First-principles data

PBEsol gives MgCd₃S₂Se₂ (space group Pm, no. 6) a calculated band-gap energy of 1.06 eV.
r2SCAN+D3(BJ) predicts that Hf₂ZrS₂Se₂Te₂ (space group C2/m, no. 12) has an average volume per atom of 26.8 Å3/atom.
PBEsol predicts that Mn₂OSe (space group I4̄2d, no. 122) (remark: not the ground state) has an average volume per atom of 17.6 Å3/atom.
optB88-vdW gives intermetallic CaAg₂In (space group I4/mmm, no. 139) a mean density of states in a window of roughly ±0.4 eV centred on E_F of 0.426 states/eV per atom.